DFT results

ωB97M-V//r2SCAN+rVV10 run on non-crystalline SiO₂ with 4.1 surface OH groups per square nanometer, reaction O-H* + MoO2Cl2 → O-MoO2Cl* + HCl at a full inhibitor layer of ethanol (bound by EtOH + OH* → C2H5O* + H2O; 3.4 per nm²), less one molecule per cell,, 1.45 nm² cell (remark: not checked against measurements; one patch of a glass that a learned potential made; the slab has a lower form) finished: apparent barrier (transition state vs. separated reactants) = 0.01 eV, surface reaction barrier starting from the adsorbed state = 0.72 eV, reaction energy from the separated reactants to the adsorbed products = -0.57 eV, net reaction energy with reactants and products at infinite separation = -0.17 eV